compound & symmetry & system & method & remark & result \\
\hline
hexagonal UB$_{2}$ & P6/mmm & - & PBEsol+SOC & - & average DOS within approximately ±0.4 eV of the Fermi level 1.052 states/eV per atom \\
orthorhombic PbSn$_{2}$HgTe$_{4}$ & Pmmm & - & DFT-LDA & doubtful & average DOS within approximately ±0.4 eV of the Fermi level 0.241 states/eV per atom \\
Nb2WSi3Ge3 & C2 & - & mBEEF & - & average DOS within approximately ±0.4 eV of the Fermi level 0.321 states/eV per atom; mixing enthalpy with respect to C222 Nb$_{2}$WSi$_{6}$ and C222 Nb$_{2}$WGe$_{6}$ 29.74 meV atom⁻¹ \\
cubic Ti$_{2}$Ni & Fd$\bar{3}$m & vanadium on the Ti site (6-fold site), substitution level 1/16 & HSE06 hybrid DFT & - & average DOS within approximately ±0.4 eV of the Fermi level 0.598 states/eV per atom \\
cubic Ti$_{7}$Al & Fm$\bar{3}$m & neutral Ti-site vacancy (next to 12 Ti), supercell of 32 atoms & WC & - & average DOS within approximately ±0.4 eV of the Fermi level 1.474 states/eV per atom \\
MgPt6Sn & P4/mmm & neutral Pt-on-Sn antisite, 32-atom cell & HISS & - & average DOS within approximately ±0.4 eV of the Fermi level 0.592 states/eV per atom \\
tetragonal RuGa & P4/mmm & with -1.5% equibiaxial strain applied parallel to (001) & HSE06 hybrid DFT & - & average DOS within approximately ±0.4 eV of the Fermi level 0.593 states/eV per atom \\
Ti2TaNbC2 & P3m1 & neutral Nb vacancy (site 1 of 2), 48-atom cell & HSEsol & - & average DOS within approximately ±0.4 eV of the Fermi level 0.542 states/eV per atom \\
tetragonal YSc$_{6}$Se$_{8}$ & I4/mmm & - & DFT (PBEsol) & - & average DOS within approximately ±0.4 eV of the Fermi level 0.504 states/eV per atom \\
rhombohedral Sn$_{5}$Si$_{2}$Ge$_{7}$ & R3m & - & rev-vdW-DF2 & - & average DOS within approximately ±0.4 eV of the Fermi level 0.118 states/eV per atom \\
D022 TiAl$_{3}$ & - & Fe on the Ti site, substitution level 1/9 & DFT (PBEsol) & - & average DOS within approximately ±0.4 eV of the Fermi level 0.455 states/eV per atom; spin polarisation of the electronic states near the Fermi level 1.32 %; total magnetization of the cell 1.905 Bohr magnetons; largest local magnetic moment (spin contribution) 1.669 Bohr magnetons \\
tetragonal CoNi$_{2}$CuAl$_{4}$ & P4mm & - & vdW-DF2 & - & average DOS within approximately ±0.4 eV of the Fermi level 0.365 states/eV per atom; spin polarisation of the electronic states near the Fermi level 4.72 %; largest local magnetic moment (spin contribution) 0.469 Bohr magnetons \\
hexagonal ordered Hf$_{0.5}$Zr$_{0.5}$N & P$\bar{6}$m2 & C on the N site, 25% C substitution & DFT-LDA & - & average DOS within approximately ±0.4 eV of the Fermi level 0.264 states/eV per atom \\
orthorhombic CuInHfO$_{4}$ & Pmc2$_{1}$ & neutral O-site vacancy (next to 2 Cu and 1 Hf), supercell of 28 atoms & r2SCAN meta-GGA & - & average DOS within approximately ±0.4 eV of the Fermi level 0.182 states/eV per atom \\
NiCu3O6 & Cmmm & Mn substituting for Cu (site 1 of 2), 1 in 9 & r2SCAN+rVV10 & - & average DOS within approximately ±0.4 eV of the Fermi level 0.292 states/eV per atom; spin polarisation of the electronic states near the Fermi level -21.69 %; total magnetization of the cell 14.95 Bohr magnetons \\
cubic MgAgSn & F$\bar{4}$3m & neutral Sn-on-Ag antisite defect, supercell of 24 atoms & r2SCAN meta-GGA & - & average DOS within approximately ±0.4 eV of the Fermi level 0.284 states/eV per atom \\
monoclinic Pd$_{3}$Cu$_{2}$Sb & P2/m & - & r2SCAN meta-GGA & - & average DOS within approximately ±0.4 eV of the Fermi level 0.340 states/eV per atom \\
monoclinic Ni$_{2}$AgSb$_{4}$ & C2/m & - & DFT-LDA & - & average DOS within approximately ±0.4 eV of the Fermi level 0.398 states/eV per atom \\
orthorhombic LaAuCuGa$_{2}$ & Cmme & - & r2SCAN meta-GGA & - & average DOS within approximately ±0.4 eV of the Fermi level 0.506 states/eV per atom \\
cubic Ba$_{4}$CaNb$_{3}$O$_{12}$ & Im$\bar{3}$m & - & DFT (PBEsol) & - & average DOS within approximately ±0.4 eV of the Fermi level 0.254 states/eV per atom \\
tetragonal MoNi$_{9}$Al$_{2}$ & P4/mmm & - & DFT-LDA & - & average DOS within approximately ±0.4 eV of the Fermi level 0.669 states/eV per atom \\
Cr3Si-type Nb$_{3}$Si & - & Hf on the Nb site, substitution level 1/24 & r2SCAN+D3(BJ) & - & average DOS within approximately ±0.4 eV of the Fermi level 1.005 states/eV per atom \\
cubic Pd$_{16}$Se$_{7}$ & I$\bar{4}$3m & - & r2SCAN meta-GGA & - & average DOS within approximately ±0.4 eV of the Fermi level 0.567 states/eV per atom \\
hexagonal Mg$_{3}$Y$_{2}$Cu & P6$_{3}$/mmc & - & optB86b-vdW & - & average DOS within approximately ±0.4 eV of the Fermi level 1.049 states/eV per atom \\
tetragonal VTa$_{2}$NbC$_{4}$ & I$\bar{4}$m2 & - & HSEsol & - & average DOS within approximately ±0.4 eV of the Fermi level 0.348 states/eV per atom \\
La2Ir2Cu & C2/m & neutral Cu-on-Ir antisite, 30-atom cell & r2SCAN meta-GGA & - & average DOS within approximately ±0.4 eV of the Fermi level 0.592 states/eV per atom \\
tetragonal TaVMo$_{6}$ & P4/mmm & Hf on the Ta site, substitution level 1/4 & r2SCAN meta-GGA & - & average DOS within approximately ±0.4 eV of the Fermi level 0.524 states/eV per atom \\
orthorhombic SrCuO$_{2}$ & - & Se on the Cu site, substitution level 1/8 & r2SCAN meta-GGA & - & average DOS within approximately ±0.4 eV of the Fermi level 0.177 states/eV per atom \\
tetragonal CoNi$_{2}$AgAl$_{4}$ & P4/mmm & - & HSE06 hybrid DFT & - & average DOS within approximately ±0.4 eV of the Fermi level 0.214 states/eV per atom; spin polarisation of the electronic states near the Fermi level -16.87 %; largest local magnetic moment (spin contribution) 1.425 Bohr magnetons \\
rhombohedral Pd$_{8}$AuSn$_{6}$ & R$\bar{3}$ & neutral interstitial Pd, supercell of 30 atoms & r2SCAN meta-GGA & - & average DOS within approximately ±0.4 eV of the Fermi level 0.364 states/eV per atom \\
K2Na2CuPdS4 & Cm & - & DFT (PBEsol) & - & average DOS within approximately ±0.4 eV of the Fermi level 0.210 states/eV per atom; mixing enthalpy with respect to Cmc21 KNaPdS$_{2}$ and Cmc21 KNaCuS$_{2}$ 2.201 meV atom⁻¹ \\
tetragonal ScRuPtSn & I$\bar{4}$m2 & - & rev-vdW-DF2 & - & average DOS within approximately ±0.4 eV of the Fermi level 0.303 states/eV per atom \\